Computed values

FeB-type titanium monoboride, lead-on-titanium substitution, dopant: Pb, 12.5% / DFT (r2SCAN) / cell length a 6.219 Å / b-axis lattice constant 3.071 Å / lattice constant c 4.642 Å / average bond length at the dopant site (7 nearest neighbors) 2.578 Å / change in average atomic volume 4.559 %
tetragonal Ba₂CdSe₂F₂ (space group P4̄m2), sulfur-on-fluorine substitution (site 1 of 2), 1-in-8 replacement / DFT (r2SCAN) / cell length a 4.363 Å / lattice constant c 9.568 Å / average bond length at the dopant site (4 nearest neighbors) 2.864 Å / change in average atomic volume 3.625 %
rhombohedral Zr₃NbO (space group R3̄m), nitrogen-on-oxygen substitution, 1-in-7 replacement / DFT (r2SCAN) / cell length a 6.348 Å / lattice constant c 7.774 Å / average bond length at the dopant site (6 nearest neighbors) 2.224 Å / change in average atomic volume 0.111 %
tetragonal Cs₂Sr₂PAs (space group P4mm) / DFT (r2SCAN) / cell length a 5.423 Å / lattice constant c 8.219 Å